Interstitial nitrogen atom at the 1/2⟨111⟩ screw dislocation in iron (Fe) in Im-3m, cubic (b = 1/2⟨111⟩, line direction ⟨111⟩, defect spacing of 7.4 Å along the line) was studied in RPBE, where its N nearest-neighbour distance in bulk equals 1.77 angstrom and its Lowdin charge of N, bulk equals -0.88 e.

Within r²SCAN ΔSCF, a Zn atom (with a share of the trapped electrons; neighbours O at 1.98, 2.05 and 2.23 Å; nearest metal In at 2.66 Å; 1.99 Å from the defect) at an O vacancy holding one H (charge -1; as H on metal; the missing O was bonded to 2 In, 1 Ga and 1 Zn; nearest metals In at 1.9 Å, Ga at 1.9 Å, Zn at 2.0 Å, In at 2.7 Å and Ga at 3.6 Å) in amorphous phase of InGaZnO₄ (270 K/ps quench) (remark: not checked against measurements; a learned potential made the glass; it may ionize in a larger cell; metals trap two of the electrons, and in HSE06 such forms are almost never as stable as charge +1; without the cell's charged background, about 0.2 eV higher per unit of positive charge) is found to have a XPS chemical shift ΔEb of the Zn 2p level relative to its mean in the defect-free film of 0.16 eV.

the reaction Ti(C6H6)2(g) + 3 AlH3(N(CH3)3)(g) → Al3Ti(s) + C6H6(g) + 3 N(CH3)3(g) + 9/4 C2H4(g) + 3/2 CH4(g) was studied in RPBE//rev-vdW-DF2 (remark: this method missed its lab check, putting depositions too far uphill), where its ZPE-uncorrected reaction energy (electronic energies only) equals -4.17 eV, its reaction free energy ΔG(T = 200 °C, pi = 1 bar for each gas) equals -6.22 eV, its reaction free energy ΔG(T = 300 °C, pi = 1 bar for each gas) equals -6.74 eV and its reaction free energy ΔG(T = 400 °C, pi = 1 bar for each gas) equals -7.26 eV.

Within RPBE//rev-vdW-DF2, niobium pentachloride (NbCl₅) in C2/m, monoclinic (remark: not checked against measurements; has imaginary modes) is found to have a heat of formation of -1.21 eV per atom. Experimentally, it has a formation enthalpy of -797.5 kJ/mol, or -1.378 eV/atom (monoclinic, 298 K).

one Mo adatom on the Ir(111) surface biaxially compressed by 3% was studied in transition-state theory on r²SCAN+rVV10 (remark: not checked against measurements), where its site-to-site jump frequency per path along the easiest direction at 25 °C equals 51000 s⁻¹, its site-to-site jump frequency per path along the easiest direction at 100 °C equals 1.9e+06 s⁻¹, its site-to-site jump frequency per path along the easiest direction at 250 °C equals 1.2e+08 s⁻¹ and its site-to-site jump frequency per path along the easiest direction at 400 °C equals 1.2e+09 s⁻¹.

Zn/Mo co-doped zinc-blende GaN (6.25% Zn and 2.08% Mo, as fractions of cation sites) (fully relaxed, single Ga₄₄Zn₃MoN₄₈ SQS) was studied in r²SCAN (remark: not checked against measurements), where its lattice parameter a equals 4.512 angstrom.

Within PBEsol, a 3-atom Pd cluster on bare tetragonal W2N(001), of the β-Mo2N type (lowest flat-lying form) (remark: the surface is metastable, as it has a lower form) is found to have a minimum intra-cluster Pd-Pd bond length of 2.73 angstrom, a minimum distance to surface N atoms of 2.15 angstrom, a net Bader charge of the cluster of -1.21 e, a μ_spin(cluster), Hirshfeld of 0.0 μB and a cluster–support adhesion energy, E_adh (gas-phase cluster fixed in the adsorbed geometry as reference, positive for binding) of 10.92 eV.

Within ωB97M-V//ωB97X-D3(BJ), the gas-phase dissociative electron attachment e⁻ + AlH2(SMe) → AlH2 + SMe⁻ (remark: not checked against measurements) is found to have an Eth (thermochemical, 0 K) of 2.14 eV.

Within r²SCAN+rVV10, a Hf atom (in HfI2; bonded to 2 I, and to 2 O of the surface) of the adsorbed product of the step O-H* + O-HfI3* → (O)2HfI2* + HI (earlier: HfI4 binds at O-H and loses I as HI) on a-SiO₂ with OH coverage of 4.1 nm⁻² (adsorbed at a surface density of 0.69 × 10¹⁴ per cm²) (remark: one small patch, and a learned potential made the glass; the surface is metastable, as it has a lower form; the product may have lower forms) is found to have a shortest Hf–I bond length of 2.69 angstrom, a largest bond length d(Hf–I) of 2.71 angstrom, a smallest r(Hf–O) to a substrate atom of 1.89 angstrom, a distance from Hf to the farthest surface O atom bonded to it of 1.92 angstrom and a vertical distance above the highest heavy atom of the adsorbate-free surface of 0.4 angstrom.

K on Si's site in 4H-SiC in P63mc (on the 2a site with 4 C neighbours at a mean 1.88 Å) was studied in r²SCAN (remark: the spin is unsure), where its N_unpaired (q = 0) equals 3, its N_unpaired (q = -1) equals 2, its N_unpaired (q = -2) equals 1, its N_unpaired (q = -3) equals 0.0, its on-site magnetic moment of K in the 0 charge state, integrated over the PAW sphere equals 0.22 μB and its on-site magnetic moment of K in the -1 charge state, integrated over the PAW sphere equals 0.15 μB.

OH⁻-mediated Si–N bond breaking in the SiH(OH)₂-NHSiH₃ cluster model of silicon nitride in water (extra explicit waters: 3, etchant: 1 M, mechanism: associative) was studied in ωB97M-V/SMD//B3LYP-D4 (remark: this method missed its lab check), where its electronic energy of the product complex relative to the isolated reactants equals -108.6 kJ mol⁻¹.

An O atom (bonded to 1 Ti at 1.80 Å and 2 Al at 1.88 to 1.96 Å; 1.9 Å into the amorphous Al2O3 from the electrode's outer plane) in a stack of TiN(001)/amorphous Al₂O₃/TiN(001) with an excess of 5.2 O atoms nm⁻² was studied in PBEsol ΔSCF on r²SCAN geometries (remark: atoms' shifts narrowly missed their lab check; one small model of the interface; the stack has a lower, rebuilt form; the oxide's binding energies are probably too high), where its O 1s core-electron binding energy (CEBE) from the Fermi level, with one-line calibration to experiment equals 530.08 eV.